First-principles data

At the HSE12 level, AuPd2CuSn2 [#156] shows a DOS near EF (about ±0.2 eV) of 0.229 states/eV per atom.
According to optB88-vdW, LaFeSi3 [#107] (-4.5% uniaxial strain along [110], other dimensions held) has a DOS near EF (about ±0.2 eV) of 0.449 states/eV per atom.